According to r2SCAN, a Ga_Ta center (site 2 of 2) in 4Hb-tantalum diselenide (1 in 12) has a density of states within about 0.4 eV of the Fermi level of 0.512 states/eV per atom.

According to PBEsol, Ni3Ag3Au2In16 in I222 has a density of states within about 0.4 eV of the Fermi level of 0.414 states/eV per atom and an energy of mixing from Ag3AuIn8 and Ni3AuIn8 in the Ibam structure of 20.71 meV/atom.